Calculated properties

Within r²SCAN, Sr2MgGe2O7 melilite is found to have a net magnetic moment μ of 0.00 Bohr magnetons per atom.